## Ge at the Σ17 (410)[001] symmetric tilt grain boundary in fcc Cu, one solute atom per 0.79 nm²
DFT-r2SCAN results
remark: only its sign was checked against measurements
Δ(2γ_int) per solute atom in the Rice-Wang model, solute in the as-cleaved position (negative = embrittling): -0.50 eV
areal change in separation energy caused by the solute, with no solute rearrangement to other sites on the fracture surface: -0.10 J/m^2

## Au at a Σ = 5 (001) twist boundary in bcc Mo, solute concentration at the boundary of 1 atom/0.99 nm²
RPBE results
remark: only its sign in r2SCAN was checked against measurements
free-surface minus interface segregation energy per solute atom (Rice-Wang, negative = embrittling), with the most stable site on either fracture surface: -1.44 eV

## Si at the [1$\bar{1}$0] Σ19 (116) symmetric tilt grain boundary in bcc W, solute concentration at the boundary of 1 atom/0.62 nm²
DFT-PBEsol results
remark: only its sign in r2SCAN was checked against measurements
free-surface minus interface segregation energy per solute atom (Rice-Wang, negative = embrittling), with the most stable site on either fracture surface: -0.59 eV

## interstitial N at the coincidence interface of Al3Sc(111) with N-terminated wurtzite AlN(000-1), 1 solute per 1.16 nm², 4:13 surface unit cell match, twist angle 13.9°, AlN strain 3.2% and 3.2%
DFT-PBEsol results
remark: the same calculation in r2SCAN missed its lab check; an idealized interface, with no sites tried inside the AlN; the fracture surfaces are metastable; the conductor would break within itself first
change in ideal work of separation per segregant atom, Rice-Wang thermodynamic model, segregant on the Al$_{3}$Sc fracture surface (negative if embrittling): 0.18 eV

## Zr segregated at the Σ3 (111)[1$\bar{1}$0] symmetric tilt grain boundary in fcc Al, solute concentration at the boundary of 1 atom/0.83 nm²
DFT-r2SCAN results
remark: only its sign was checked against measurements; may depend on the cell's size
free-surface minus interface segregation energy per solute atom (Rice-Wang, negative = embrittling), with the most stable site on either fracture surface: 0.11 eV
areal change in separation energy caused by the solute, for the most favorable site on either fracture surface: 0.02 J/m^2

## Ta solute at the Σ7(321)[$\bar{1}$11] STGB of fcc Rh, solute concentration at the boundary of 1 atom/0.81 nm²
DFT-r2SCAN results
remark: only its sign was checked against measurements; the host has moments that may be an artifact
free-surface minus interface segregation energy per solute atom (Rice-Wang, negative = embrittling), with the most stable site on either fracture surface: -0.26 eV
areal change in separation energy caused by the solute, for the most favorable site on either fracture surface: -0.05 J/m^2

## substitutional W on the Si site at the Si-terminated CoSi$_{2}$(111)/Ta-terminated WC-type TaN(0001) coincidence interface, 1 solute per 0.86 nm², 7:12 surface unit cell match, twist angle 10.9°, TaN strain -2.2% and -2.2%
DFT-r2SCAN results
remark: this method missed its lab check; an idealized interface, with no sites tried inside the TaN; may depend strongly on the coverage; the conductor would break within itself first
change in ideal work of separation per segregant atom, Rice-Wang thermodynamic model, segregant on the CoSi$_{2}$ fracture surface (negative if embrittling): -0.18 eV
ΔW$_{sep}$ (solute on the CoSi$_{2}$ fracture surface): -0.03 J/m^2